At the WC level, Sn5Se5S [Cm, monoclinic] (remark: doubtful: it includes the strain energy of another functional's geometry) shows a formation energy of -0.42 eV per atom.
According to LDA, Co [Fm-3m] (spins tetrahedral) has a magnetic moment of 0.00 μB per atom. Experiment gives Co (fcc, Fm-3m) a saturation moment per atom of 1.7 μB (approximate value).
According to r²SCAN, LaIrH6 [R-3m, rhombohedral] (using the LaCrH6 cell parameters) has an elastic constant C44 of 33.04 GPa, a Poisson's ratio (Hill average) of 0.247, a longitudinal speed of sound in a polycrystal of 4.149 km/s, a transverse speed of sound in a polycrystal of 2.405 km/s and an elastic Debye temperature of 373.9 K.
At the GGA-PBEsol level, PbTiAs2O8 [C2/m, monoclinic] shows an electron effective mass of 1.09 electron masses.
At the SevenNet-l3i5 (machine-learned potential) level, GdCoPb5 [P4/mmm] (+2% biaxial strain in the (001) plane) shows a volume of 27.3 Å³ per atom.
At the r²SCAN level, Ti2NbNi3Cu3Al3 [Imm2] shows a density of states within about 0.4 eV of the Fermi level of 0.353 states/eV per atom.
At the r²SCAN+D3(BJ) level, Li3GaN2 [Ia-3, cubic] shows an electron effective mass of 0.34 electron masses.
According to HISS, ordered Hf0.5Zr0.5B2 [P6/mmm, hexagonal] (-1% (10-10) biaxial strain) has a volume of 9.8 Å³ per atom.
According to MACE-MPA-0 (machine-learned potential), HfSnGe2O8 [C2/m, monoclinic] (remark: without LO-TO splitting) has a highest zone-center phonon of 760 cm⁻¹.
At the DD-r²SCANH level, Zr4N2O5 [I4cm, tetragonal] (+2% biaxial (110) strain at constant perpendicular cell length) shows a calculated smallest direct gap of 4.120 eV.
According to WC, GeSc2S2Te2 [Imm2] (remark: doubtful: it includes the strain energy of another functional's geometry) has a formation energy of -1.04 eV per atom.
At the TASK level, Ca2SF2 [P-3m1] shows a calculated smallest direct gap of 5.882 eV.